At the r2SCAN+rVV10 level, the short-circuited TiN(111)/wz-Al0.67Sc0.33N(0001)/TiN(111) heterostructure with each electrode terminated by its Ti plane (8 cation planes thick, ordered alloy with zigzag chains of the rarer cation, rock-salt TiN strained to fit the film, abrupt single-domain model, with Ta in place of the metal of the electrode's first plane at its top interface, polarized toward the top interface, at the interface that the polarization points toward) (remark: not checked against measurements; the electrode is strained by up to 5.6%) shows an interface distance d from the film's terminal cations to the electrode's first atomic layer of 2.68 Å, a first-layer buckling of the electrode of 0.23 Å, a Bader charge per unit area of the electrode half nearer the interface of -3.01 e/nm², an average atoms-in-molecules (AIM) charge q(N) of the film's outermost nitrogen of -2.22 e and a height of the film's outermost N atom relative to its last cation plane of -0.52 Å. At the r2SCAN+rVV10 level, a polar Pca2_1 Hf0.5Zr0.5O2(001) slab between the O faces of two IrO2(100) electrodes shorted together (10 cation planes thick, ordered alloy, rutile IrO2 strained to fit the film, abrupt single-domain model, polarization counted from cubic fluorite, at the interface that the polarization points toward) (remark: not checked against measurements; the film became distorted at an interface; the film reconstructed here) shows an interface distance d from the film's terminal cations to the electrode's first atomic layer of 1.53 Å, a first-layer buckling of the electrode of 0.51 Å, a Bader charge per unit area of the electrode half nearer the interface of -2.22 e/nm², an average atoms-in-molecules (AIM) charge q(O) of the film's outermost oxygen of -1.14 e and a height of the film's outermost O atom relative to its last cation plane of 1.24 Å.